Computed values

| Crystal | Space group | Functional | Magnetic moment [μ_B/atom] |
|---|---|---|---|
| Ti2Au5As2 | I4/mmm | r²SCAN+rVV10 | 0.00 |
| K2CuMn2(SH)S3 | Aem2, #39 | r2SCAN | 0.00 |
| Be2CON2 | P63cm, #185 | r²SCAN+rVV10 | 0.00 |
| Bi2ZnZrO6 | Cmc21, #36 | r²SCAN+rVV10 | 0.00 |
| magnesium telluride | R-3m, #166 | r²SCAN+rVV10 | 0.00 |
| BaPb2MgCd4O8 | I4/mmm, #139 | r2SCAN | 0.00 |
| CuOs2O6 | P42/mnm | r²SCAN+U | 0.00 |
| CaNiSnN2 | R3m, #160 | r2SCAN | 0.00 |